First-principles data

Calculations on Pb(111) on AlF3(01−12) (rhombohedral trifluoride structure) with r2SCAN+rVV10 yield an equilibrium interfacial distance d0 of 2.82 angstrom. Calculations on the ScAl3/ZnO(000-1) metal-semiconductor junction with DFT (r2SCAN) yield an interfacial energy σ of -4.75 J/m^2. Calculations on an orthorhombic MoO3(100)/rock-salt MgO(100) stack with r2SCAN+rVV10 yield a work of separation W_sep of 0.36 J/m^2, a minimum interfacial distance of 2.38 angstrom and a dipole-induced potential shift at the interface of 1.68 eV. Calculations on the ScPt3/SiGe(001) metal-semiconductor junction with DFT (r2SCAN) yield an interfacial energy σ of -0.01 J/m^2.